Ti6CrGa5 [Immm, No. 71] by r2SCAN + SOC -> magnetic anisotropy constant 0.015 MJ/m³, magnetic anisotropy energy 0.018 meV per magnetic atom
HfTiFe [Imma, No. 74] by r2SCAN + SOC -> magnetic anisotropy constant 0.96 MJ/m³, magnetic anisotropy energy 0.29 meV per magnetic atom
Ni2Pd3Pt [C2/m, No. 12] by r2SCAN + SOC -> magnetic anisotropy constant 1.25 MJ/m³, magnetic anisotropy energy 0.32 meV per magnetic atom, magnetic anisotropy field 7.3 T, magnetic hardness parameter 2.92, bound on the energy product 37 kJ/m³
V6MnNi [P4/mmm, No. 123] by r2SCAN + SOC -> magnetic anisotropy constant -0.0077 MJ/m³, magnetic anisotropy energy -0.0007 meV per magnetic atom
NiPd14Cu [Amm2] by r2SCAN + SOC -> magnetic anisotropy constant 0.21 MJ/m³, magnetic anisotropy energy 0.31 meV per magnetic atom, magnetic anisotropy field 1.8 T, magnetic hardness parameter 1.75, bound on the energy product 17 kJ/m³
ScCoZn2 [Cmcm] by r2SCAN + SOC -> magnetic anisotropy constant 0.015 MJ/m³, magnetic anisotropy energy 0.0057 meV per magnetic atom
GdBiO2Br2 [P4mm, No. 99] by r2SCAN + SOC -> magnetic anisotropy constant 0.18 MJ/m³, magnetic anisotropy energy 0.14 meV per magnetic atom
Ni3CrSe4 [P-43m, No. 215] by r2SCAN + SOC -> magnetic anisotropy constant -0.13 MJ/m³, magnetic anisotropy energy -0.041 meV per magnetic atom
Ba3V2S7 [P63, No. 173] by r2SCAN + SOC -> magnetic anisotropy constant 0.030 MJ/m³, magnetic anisotropy energy 0.060 meV per magnetic atom
Mn3Rh4Zn [Pmmm, No. 47] by r2SCAN + SOC -> magnetic anisotropy constant 0.59 MJ/m³, magnetic anisotropy energy 0.13 meV per magnetic atom
MoCrRh4 [Amm2] by r2SCAN + SOC -> magnetic anisotropy constant 0.39 MJ/m³, magnetic anisotropy energy 0.20 meV per magnetic atom
SrMnIn4 [Cmcm, No. 63] by r2SCAN + SOC -> magnetic anisotropy constant 0.047 MJ/m³, magnetic anisotropy energy 0.045 meV per magnetic atom
Mn2Ir [Pnma, No. 62] by r2SCAN + SOC -> magnetic anisotropy constant 5.49 MJ/m³, magnetic anisotropy energy 0.73 meV per magnetic atom
NiRhPt6 [P4/mmm, No. 123] by r2SCAN + SOC -> magnetic anisotropy constant -3.53 MJ/m³, magnetic anisotropy energy -1.3 meV per magnetic atom
VOF [Pmn21, No. 31] by r2SCAN + SOC -> magnetic anisotropy constant 0.13 MJ/m³, magnetic anisotropy energy 0.027 meV per magnetic atom
K2Mn(SeO4)2·2H2O [P-1] by r2SCAN + SOC -> magnetic anisotropy constant 0.0019 MJ/m³, magnetic anisotropy energy 0.0029 meV per magnetic atom
FePt9Sn2 [P4/mmm, No. 123] by r2SCAN + SOC -> magnetic anisotropy constant 0.24 MJ/m³, magnetic anisotropy energy 0.29 meV per magnetic atom
Eu2H2IBr [P4mm, No. 99] by r2SCAN + SOC -> magnetic anisotropy constant 1.31 MJ/m³, magnetic anisotropy energy 0.55 meV per magnetic atom, magnetic anisotropy field 2.7 T, magnetic hardness parameter 1.05, bound on the energy product 296 kJ/m³
WCoNiRu [Pmmm, No. 47] by r2SCAN + SOC -> magnetic anisotropy constant 0.25 MJ/m³, magnetic anisotropy energy 0.078 meV per magnetic atom
Ni3Rh [C2/m, No. 12] by r2SCAN + SOC -> magnetic anisotropy constant 0.60 MJ/m³, magnetic anisotropy energy 0.043 meV per magnetic atom, magnetic anisotropy field 1.9 T, magnetic hardness parameter 1.07, bound on the energy product 130 kJ/m³
EuMg2OsH8 [P-3m1, No. 164] by r2SCAN + SOC -> magnetic anisotropy constant -0.90 MJ/m³, magnetic anisotropy energy -0.68 meV per magnetic atom
Na3CrCl6 [P-31c, No. 163] by r2SCAN + SOC -> magnetic anisotropy constant -0.0033 MJ/m³, magnetic anisotropy energy -0.0049 meV per magnetic atom
Sc6Co5Rh [Cmmm] by r2SCAN + SOC -> magnetic anisotropy constant 0.0043 MJ/m³, magnetic anisotropy energy 0.0010 meV per magnetic atom
Zr2CoCu [Amm2, No. 38] by r2SCAN + SOC -> magnetic anisotropy constant 0.15 MJ/m³, magnetic anisotropy energy 0.062 meV per magnetic atom